DFT results

* Tutton's salt Cs2Ni(SO4)2·6H2O: r2SCAN+U bulk modulus B_0 28 GPa
* LaY3Mg (C2/m): r²SCAN bulk modulus B_0 37 GPa
* brownmillerite Ca2MnFeO5: r2SCAN+U bulk modulus B_0 134 GPa
* Y6Ge2AsS3 (C2/m): r²SCAN bulk modulus B_0 80 GPa
* YTiFe4 (F-43m): r²SCAN bulk modulus B_0 119 GPa
* CaScIn4O8 (R3m): r²SCAN bulk modulus B_0 139 GPa
* Na4NpO5 (I4/m): r²SCAN bulk modulus B_0 56 GPa
* SrTe2F10 (C2/c): r2SCAN+rVV10 bulk modulus B_0 38 GPa
* V2RhPt9 (P4/mmm): r²SCAN bulk modulus B_0 253 GPa
* YFe4Si2 (Pnnm): r²SCAN bulk modulus B_0 135 GPa
* V3GaC (Cmcm): r²SCAN bulk modulus B_0 195 GPa
* PdV2S6 (C2/m): r2SCAN+rVV10 bulk modulus B_0 49 GPa